- zinc-blende GaN, +2.4% biaxial strain in the (110) plane: PW91 total energy per atom referenced to zero strain 16.16 meV per atom, mean in-plane stress σ<sub>∥</sub> (positive = tensile) 8.733 GPa
- GeSi<sub>2</sub>O<sub>6</sub> (C222), +2.25% biaxial strain in the (001) plane, other dimensions held: HSE06@PBE theoretical smallest valence-to-conduction band gap at the same k-point 6.186 eV